Simulation summary

## NiAlSi [F-43m]
isotropic Eliashberg theory in PBEsol results
superconducting temperature by isotropic Eliashberg theory: 0.1 K

## PdPb2Bi2 [P4/nmm]
isotropic Eliashberg theory in PBEsol results
superconducting temperature by isotropic Eliashberg theory: 3.7 K

## MgCu₃H [#221]
isotropic Eliashberg theory in PBEsol results
superconducting temperature by isotropic Eliashberg theory: 14.8 K

## TiV₂C₃ [#164]
isotropic Eliashberg theory in PBEsol results
superconducting temperature by isotropic Eliashberg theory: 9.6 K

## Ba₂ZnGa₇ [#115]
isotropic Eliashberg theory in r²SCAN results
superconducting temperature by isotropic Eliashberg theory: 0.1 K

## ZrTc2 [P63/mmc], spin-orbit: if heavy
isotropic Eliashberg theory in r²SCAN results
superconducting temperature by isotropic Eliashberg theory: 13.0 K
experiment: superconducting temperature = 7.6 K (C14)

## ScNb₄C₄H [#87], spin-orbit: if heavy
isotropic Eliashberg theory in r²SCAN results
superconducting temperature by isotropic Eliashberg theory: 12.9 K

## Ti₂VWC₄ [#10]
isotropic Eliashberg theory in r²SCAN results
superconducting temperature by isotropic Eliashberg theory: 7.5 K